| compound | space group | method | computed bandgap energy [eV] |
|---|---|---|---|
| rubidium potassium gold phosphide RbK2Au3P2 | No. 166 | DFT-HSE06 | 1.66 |
| Ca2Ge | Pnma | DFT-HSE06 | 0.74 |